DFT results

1. Al3Pt4Zr (R-3m): r2SCAN Re ε_r at 633 nm wavelength -4.9, imaginary part of the dielectric constant at a wavelength of 633 nm 17
2. EuNaFr2I6 (Fm-3m): r2SCAN+rVV10 magnitude of m_s(Eu) with SOC 6.42 Bohr magnetons, spin contribution to the total magnetic moment with SOC 6.12 μB per formula unit
3. RhAg6Br12 (R-3): r2SCAN+rVV10 N(E_F) 0.44 per eV per atom
4. Y2FeGa3 (P63/mmc): r2SCAN occupation n_4p per Ga atom 2.4, mean energy of the filled gallium 4p states measured from the Fermi level -3.03 eV
5. InIr2Mg (Fm-3m): r2SCAN (remark: metallic, and in good metals electrons carry most of the heat) electronic thermal conductivity LσT at 300 K (Wiedemann–Franz) 230 W m-1 K-1, B/G 2.02, longitudinal speed of sound 4.71 km/s, transverse sound velocity 2.57 km/s, v_m 2.87 km/s, θ_D 341 K, minimum lattice thermal conductivity 0.87 W m-1 K-1
6. Y2Pd3Zn (P63/mmc): r2SCAN N(E_F) 0.55 per eV per atom
7. ZnSc2Si2 (C2/m): r2SCAN reflectivity (450 nm) 49 %, reflectivity (550 nm) 48 %, reflectivity (633 nm) 48 %, reflectivity (650 nm) 48 %
8. NpIn2RbI6 (R3): r2SCAN+U average Bader volume of Rb 30.8 Å^3, average Bader volume of In 34.2 Å^3, average Bader volume of Np 24.1 Å^3, average Bader volume of I 55.9 Å^3
9. AlGa3Sr2 (Fmmm): r2SCAN reflectance dip wavelength 520 nm, reflectance R(λ_dip) 30 %
10. NaI (Fm-3m): r2SCAN+SOC SOC-induced split-off energy of the valence band 1.07 eV, valence-band spin splitting 0.00 meV, valence-band spin-splitting coefficient α 0.00 eV Å, conduction band spin-splitting energy 0.00 meV, CB spin-splitting coefficient α 0.00 eV Å
11. ZnAg2Ca (Cmcm): r2SCAN unscreened plasma frequency 5.08 eV, rms band velocity at the Fermi level 7.43 ×10⁵ m/s, resistivity–mean free path product (ρλ) 15.3 ×10⁻¹⁶ Ω m², lowest Drude plasma frequency 4.74 eV, plasma frequency along the direction where it is highest 5.54 eV, resistivity × MFP along the best axis 12.5 ×10⁻¹⁶ Ω m²
12. ZnPt6Fe (P4/mmm): r2SCAN total magnetic moment per atom 0.60 Bohr magnetons per atom